Simulation summary

hexagonal AlPdTb | r2SCAN | interband part of Im ε(ω) at a photon energy of 0.5 eV 67 | interband part of Im ε(ω) at a photon energy of 0.75 eV 56 | interband part of Im ε(ω) at a photon energy of 1 eV 39 | interband part of Im ε(ω) at a photon energy of 1.25 eV 25 | interband part of Im ε(ω) at a photon energy of 1.5 eV 17 | interband part of Im ε(ω) at a photon energy of 2 eV 15